[DFT-PBE] CsCl-type AlRu, (110) face, 12.5-Å-thick slab: work function Φ = 4.70 eV
[DFT-PBE] monoclinic CSi₂ [C2/m], (010) face, 8.1-Å-thick slab: work function Φ = 4.50 eV
[PW91] Fe2SeTe [P-6m2], (11-20) surface, 5.8 Å film: work function Φ = 4.51 eV
[DFT-PBEsol] rhombohedral AgCo [R3̄m], (101̄0) face, 4.6-Å-thick slab: work function Φ = 4.64 eV
[DFT-PBE] rock-salt ScS, (110) face, 7.3-Å-thick slab: work function Φ = 3.18 eV
[DFT (r2SCAN)] cubic ZrN, (001) face, 13.7-Å-thick slab: work function Φ = 2.11 eV [expt.: ZrN (Fm-3m): work function = 3.9 eV]
[DFT-PBEsol] NiFe [R-3m], (10-10) surface, 5.7 Å film: work function Φ = 4.70 eV
[PBE+D3(BJ)] tetragonal FeS [P4/nmm], two-dimensional (2D) nanosheet, number of layers: 2 (remark: doubtful): work function Φ = 4.82 eV